## zirconium carbide (No. 225), H(i) diffusion, without tunneling correction, p(H2) = 1 bar, dilute limit assumed, compound formation ignored
r²SCAN + harmonic transition-state theory results
remark: not checked against measurements
log10 of the permeability in atoms/(m s) (100 °C): 1.1
log10 of the permeability in atoms/(m s) (400 °C): 9.0
log10 of the permeability in atoms/(m s) (800 °C): 12.7

## free-standing (110) slab of polar orthorhombic (Pca21) ZrO2 with 3 cation layers, polar c axis, bare surfaces
HSE06 on r²SCAN+rVV10 geometries results
remark: not checked against measurements; the film left that phase as it relaxed, and what it became depends on the search
excess energy per surface area (mean of both faces, relative to the crystal): 1.428 J/m²
energy relative to the bulk monoclinic (P21/c) phase: 1166.6 meV per cation
magnitude of the difference between its faces' vacuum levels: 0.00 eV

## amorphous HfO2 with 6.7 OH per nm², reaction HfCl4 → HfCl3* + Cl*, 1.19 nm² cell
ωB97M-V//r²SCAN+rVV10 results
remark: r2SCAN+rVV10 missed its lab check on barriers; one patch of a glass that a learned potential made
activation barrier (from the adsorbed state): 0.46 eV
transition-state energy (relative to the separated reactants): -2.55 eV

## gaseous hydrogen peroxide (H2O2), O atom (bonded to H and O; one of 2 alike), free gas-phase molecule
HSE06 ΔSCF on r²SCAN+rVV10 geometries results
core-level O 1s binding energy (from the vacuum level, calibrated to one measured line): 540.89 eV
core-level O 1s binding-energy shift (relative to O bonded to 2 H in gaseous H2O): 0.99 eV

## the gas-phase dissociative ionization e⁻ + Ta(SiMe3)F4 → TaF4 + SiMe3⁺ + 2 e⁻
PBE0-D3(BJ)//ωB97X-D3(BJ) results
remark: not checked against measurements
thermochemical threshold energy at 0 K: 8.70 eV

## amorphous form of InGaZnO4, O atom (bonded to 3 In and 1 Ga; 3.10 Å from the defect) at interstitial H (charge -1; as H on metal; nearest metals Ga at 1.8 Å, In at 2.0 Å, Ga at 2.9 Å, In at 2.9 Å and In at 3.0 Å)
r²SCAN results
remark: such values missed their lab check; a learned potential made the glass; usually not the lowest form at this charge
quadrupole coupling C_Q of ¹⁷O: -1.73 MHz
field-gradient asymmetry η: 0.53

## anatase TiO2 (I41/amd), Si on O's site
r²SCAN results
Bader charge of the Si atom (defect charge +6): 3.33 e
Bader charge of the Si atom (defect charge +4): 2.55 e

## the reaction Ta(CH3)2(NH)Cl2* → Ta(CH3)(NH)Cl2* + CH3* on N-terminated ε-TaN(10-11)
harmonic transition-state theory on rev-vdW-DF2 results
remark: this method missed its lab check on barriers; a reactant or product has no intact minimum
log10 of the backward rate constant in s⁻¹ (300 °C, per site at unit coverages): -4.0

## solution-phase reaction HCl + Ga(OH)2(NH2)(H2O) → NH3 + GaCl(OH)2(H2O) (solvent: water), 1 mol dm⁻³ in pure water, undissociated forms, no explicit solvent
PBE0-D3(BJ)/SMD//B3LYP-D4 results
remark: checked against only a few measurements
Gibbs energy of reaction at 25 °C: -25.2 kJ/mol

## adsorbed AlBr(N(CH3)2)3 on the aluminum-terminated (110) surface of Al3Ti
rev-vdW-DF2 results
remark: this method missed its lab check
formation energy (against Al(s), HBr(g), CH4(g), NH3(g) and H2(g)): 1.04 eV

## Cu (Fm-3m), adsorbed atomic Se on the (111) surface, unreconstructed, with the A step (close-packed, with a square microfacet), on the vicinal (557) surface with terraces 12.4 Å wide, one Se per 7.6 Å of step, with Se at the step, bonded to 1 Cu of the step's foot, 2 Cu of the terrace and 1 Cu of the step's edge
GGA-PBEsol results
height above the unrelaxed step edge: -0.16 Å
offset from the unrelaxed step edge towards the lower terrace: 2.60 Å
shortest Se-Cu distance: 2.34 Å

## Al(NMe2)3 adsorbed on Si0.5Ge0.5(100)-(2×1), with one H on each dimer atom, non-dissociative adsorption, θ = 0.82 nm⁻²
r²SCAN+rVV10 results
remark: not checked against measurements; one random arrangement of the alloy; counts from the monomer, though the vapour can be largely dimers; at best metastable, as a reacted form is lower in r2SCAN+rVV10
adsorption energy (negative if bound): -0.65 eV